Computed values

With r2SCAN+rVV10, we obtain for Y4GeTe3 [Cmmm] a shear modulus of 40 GPa and a Young's modulus of 100 GPa.
Calculations on tetragonal Sn3Sr9O2 [P4/mmm] with r2SCAN+rVV10 yield a shear modulus of 34 GPa and a Young's modulus of 79 GPa.
With DFT-r2SCAN, we obtain for tetragonal Zn2Au4La [I4/mmm] a shear modulus of 26 GPa and a Young's modulus of 73 GPa.
With DFT-r2SCAN, we obtain for monoclinic Al4MgNa6Si13O36 [C2] a shear modulus of 87 GPa and a Young's modulus of 215 GPa.
Calculations on tetragonal Zr2Ge [I4/mcm] with DFT-r2SCAN yield a shear modulus of 90 GPa and a Young's modulus of 219 GPa.
With r2SCAN+U+rVV10, we obtain for Si2Te [P-1] a shear modulus of 23 GPa and a Young's modulus of 55 GPa.
Calculations on orthorhombic lanthanum titanium trioxide [Pnma] with r2SCAN+U yield a shear modulus of 66 GPa and a Young's modulus of 174 GPa.
Calculations on cubic Laves phase yttrium dialuminide with DFT-r2SCAN yield a shear modulus of 69 GPa and a Young's modulus of 163 GPa.
Calculations on orthorhombic PdV20Si4C7 [Cmm2] with DFT-r2SCAN yield a shear modulus of 149 GPa and a Young's modulus of 371 GPa.
With DFT-r2SCAN, we obtain for Bi2SiO5 [Cmc21] a shear modulus of 51 GPa and a Young's modulus of 125 GPa.
With DFT-r2SCAN, we obtain for Ge3Si13 [P1] a shear modulus of 67 GPa and a Young's modulus of 161 GPa.
Calculations on triclinic K2Cd(SeO4)2·2H2O [P-1] with DFT-r2SCAN yield a shear modulus of 14 GPa and a Young's modulus of 38 GPa.
Calculations on triclinic Ti2Ba5N6 [P-1] with DFT-r2SCAN yield a shear modulus of 31 GPa and a Young's modulus of 81 GPa.
Calculations on tetragonal Pb4PdRh [I422] with DFT-PBEsol yield a shear modulus of 29 GPa and a Young's modulus of 78 GPa.
Calculations on PtS2 [R-3m] with r2SCAN+D4 yield a shear modulus of 25 GPa and a Young's modulus of 65 GPa.
With r2SCAN+rVV10, we obtain for monoclinic LaAsP4 [P2_1/m] a shear modulus of 30 GPa and a Young's modulus of 77 GPa.
With r2SCAN+rVV10, we obtain for orthorhombic In4PtSr [Cmcm] a shear modulus of 32 GPa and a Young's modulus of 83 GPa.
Calculations on hexagonal Mn12Sc2Si7 [P-6] with DFT-r2SCAN yield a shear modulus of 67 GPa and a Young's modulus of 161 GPa.
With DFT-r2SCAN, we obtain for tetragonal EuOBr (europium oxybromide) [P4/nmm] a shear modulus of 21 GPa and a Young's modulus of 52 GPa.
Calculations on tetragonal Co3Fe2 [I4/mmm] with DFT-r2SCAN yield a shear modulus of 121 GPa and a Young's modulus of 303 GPa.
Calculations on orthorhombic IrB2 (iridium diboride) [Pmmn] with DFT-PBEsol yield a shear modulus of 108 GPa and a Young's modulus of 289 GPa.
Calculations on hexagonal SnHfCu2 [P6_3/mmc] with DFT-r2SCAN yield a shear modulus of 52 GPa and a Young's modulus of 138 GPa.
With DFT-r2SCAN, we obtain for tetragonal Ni3Fe2 [I4/mmm] a shear modulus of 88 GPa and a Young's modulus of 231 GPa.
Calculations on rhombohedral Cu2Ni15Y2 [R-3m] with DFT-r2SCAN yield a shear modulus of 78 GPa and a Young's modulus of 203 GPa.